Computed values

pair of neutral Cu and W atoms in vacuum, zero of energy at infinitely separated atoms, lowest electronic state obtained; scalar-relativistic LDA (remark: not checked against measurements; lacks spin-orbit coupling, which matters here); interaction energy (1.6 Å apart): 5.471 eV; interaction energy (1.8 Å apart): 0.079 eV; interaction energy (2 Å apart): -2.061 eV; interaction energy (2.2 Å apart): -2.750 eV